Calculated properties

Task: estimate the GGA-PBE result for NiSiSe (Pca21).
Answer: total magnetic moment per atom 0.00 Bohr magnetons per atom

Task: estimate the r2SCAN+rVV10 result for K$_{2}$LiTlCl$_{6}$ (Fm-3m).
Answer: total magnetic moment per atom 0.00 Bohr magnetons per atom

Task: estimate the GGA-PBE result for Dy$_{2}$CI$_{2}$ (P-3m1) (remark: 4f moments left out).
Answer: total magnetic moment per atom 0.00 Bohr magnetons per atom

Q: What does r²SCAN give for RbPtF$_{3}$ (Pm-3m)?
A: The total magnetic moment per atom is 0.00 Bohr magnetons per atom.

Task: estimate the r2SCAN+rVV10 result for CsW$_{2}$O$_{6}$ (Fd-3m).
Answer: total magnetic moment per atom 0.11 Bohr magnetons per atom

Q: What does r2SCAN+rVV10 give for MnCrO4 (P21/c)?
A: The total magnetic moment per atom is 0.00 Bohr magnetons per atom.
As measured, Mn0.5Cr0.5O2 (alloy, orthorhombically distorted rutile, CaCl2 type, Pnnm) has a saturation moment per atom of 0.107 μB.

Task: estimate the r²SCAN result for orthorhombic iron disilicide.
Answer: total magnetic moment per atom 0.00 Bohr magnetons per atom

Q: What does GGA-PBE give for Os$_{3}$Ga$_{2}$B$_{2}$ (Cmmm)?
A: The total magnetic moment per atom is 0.00 Bohr magnetons per atom.

Q: What does HSE give for KLiBi2Te4 (R-3m)?
A: The total magnetic moment per atom is 0.00 Bohr magnetons per atom.

Q: What does r2SCAN+rVV10 give for BiThTe$_{2}$ (P-3m1)?
A: The total magnetic moment per atom is 0.00 Bohr magnetons per atom.

Q: What does r²SCAN give for Zr$_{4}$FeNi (I422)?
A: The total magnetic moment per atom is 0.00 Bohr magnetons per atom.

Task: estimate the r²SCAN result for PuW$_{2}$O$_{7}$ (Cmc2$_{1}$) (remark: the magnetic order is undecided).
Answer: total magnetic moment per atom 0.00 Bohr magnetons per atom